DFT results

Formula; Space group; Case; Functional; Remark; Result
Cs5RbI6; #164; -; PBE+D3(BJ); -; mh* (harmonic average over directions) 1.305 m_0
KCdCl3; #221; -; LAK; doubtful; mh* (harmonic average over directions) 0.651 m_0
GaAlNP; #8; under biaxial strain of -2% in the (010) plane; DFT-PBE; -; "mh* (harmonic average over directions) 0.257 m_0; E_strain 8.570 meV per atom; mean in-plane normal stress in the tension-positive convention -4.427 GPa"
KY2CuS4; Cmcm; +1% biaxial strain in the (001) plane; DFT-PBEsol; -; "mh* (harmonic average over directions) 0.640 m_0; E_strain 1.592 meV per atom; mean in-plane normal stress in the tension-positive convention 1.148 GPa"
InGaAlP3; #44; biaxially strained by +3% in the (001) plane, cell otherwise fixed; DFT-PBEsol; -; "mh* (harmonic average over directions) 0.212 m_0; E_strain 19.92 meV per atom; mean in-plane normal stress in the tension-positive convention 4.644 GPa"
InScGaAlS6; R3; -; DFT-PBE; doubtful; mh* (harmonic average over directions) 0.990 m_0
BaSrHf2O6; P4/mmm; -; DFT (LDA); doubtful; mh* (harmonic average over directions) 1.174 m_0
H2SO3; #1; -; rev-vdW-DF2; doubtful; mh* (harmonic average over directions) 3.495 m_0
MgTiO3; R-3; on the lattice of MgSnO3; DFT-PBEsol; doubtful; mh* (harmonic average over directions) 2.101 m_0
Mg5Se4Te; I-4m2; -; DFT-PBE; -; mh* (harmonic average over directions) 0.738 m_0
LiBaGaP2; I-4m2; -; PBE+D3; -; mh* (harmonic average over directions) 0.265 m_0
Ag2TaNbO6; R3; +4.5% biaxial strain in the (0001) plane, other dimensions held; optB86b-vdW; doubtful; mh* (harmonic average over directions) 2.939 m_0
Li2TeO3; #9; under biaxial strain of +1% in the (100) plane; DFT-PBE; doubtful; mh* (harmonic average over directions) 2.425 m_0
matlockite (PbFCl); #129; under biaxial strain of -3% in the (001) plane; DFT (LDA); -; mh* (harmonic average over directions) 0.895 m_0
MgZnSSe; P3m1; -; rSCAN; -; mh* (harmonic average over directions) 0.454 m_0
In4Ga2P3As3; #8; under biaxial strain of -0.5% in the (001) plane; optB86b-vdW; doubtful: the gap is so narrow that the bands may be inverted; mh* (harmonic average over directions) 0.059 m_0
SeSnO4; #65; -; DFT-PBE; -; mh* (harmonic average over directions) 0.663 m_0
CdZnIn4O8; F-43m; -; MS2; doubtful; mh* (harmonic average over directions) 3.462 m_0
monoclinic Ag3VO4; -; under biaxial strain of -1.5% in the (001) plane; DFT-PBE; -; "mh* (harmonic average over directions) 1.248 m_0; E_strain 1.222 meV per atom; mean in-plane normal stress in the tension-positive convention -0.872 GPa"
SnSi3C4; Amm2; -; DFT-PBEsol; -; "mh* (harmonic average over directions) 0.453 m_0; Hill shear modulus 144.4 GPa; aggregate Young's modulus Y (VRH) 346.9 GPa"
GaSBr; -; 2D sheet, +1% in-plane biaxial strain; DFT-r2SCAN; -; "mh* (harmonic average over directions) 0.451 m_0; E_strain 1.610 meV per atom; average in-plane stress σ2D (+ tensile, − compressive) 0.977 N/m"
LiAlO2; #166; -; DFT-PBE; doubtful; mh* (harmonic average over directions) 1.287 m_0
ScYAl2O6; #123; -; DFT-PBEsol; -; "mh* (harmonic average over directions) 0.683 m_0; Hill shear modulus 137.7 GPa; aggregate Young's modulus Y (VRH) 340.5 GPa; elastic stiffness c11 407.0 GPa; elastic stiffness c12 122.7 GPa"
Cu2GaVSe4; #82; -; DFT-PBE; doubtful; mh* (harmonic average over directions) 0.854 m_0
cubic perovskite CaSnO3; Pm-3m; -; LDA (VWN); doubtful; mh* (harmonic average over directions) 1.010 m_0
Mg2Pb3Se5; I4/mmm; +1.6% uniaxial strain along [100], other dimensions held; optB88-vdW; -; mh* (harmonic average over directions) 0.227 m_0
BiAs5Se2Te7; -; 2D sheet, at the lattice parameters of BiSb5Se2Te7; BLYP; -; mh* (harmonic average over directions) 0.919 m_0
CdHgCl2Br2; #11; uniaxial strain ε = -1.6% along [010]; PBE+D3(BJ); doubtful; mh* (harmonic average over directions) 1.298 m_0
Sb2O2ClBr; -; 2D sheet, +2.4% in-plane uniaxial strain perpendicular to the shortest lattice vector; DFT-PBEsol; -; "mh* (harmonic average over directions) 0.650 m_0; E_strain 3.006 meV per atom; uniaxial membrane stress (negative in compression) 1.782 N/m"
Pb2ZrSnO6; R3m; -; DFT-r2SCAN; -; mh* (harmonic average over directions) 0.831 m_0
RbCs4F3Br2; #123; -; DFT-PBEsol; -; mh* (harmonic average over directions) 1.240 m_0
KLiSnN2; #115; under biaxial strain of +0.5% in the (100) plane; DFT-r2SCAN; -; "mh* (harmonic average over directions) 1.774 m_0; E_strain 0.181 meV per atom; mean in-plane normal stress in the tension-positive convention 0.636 GPa"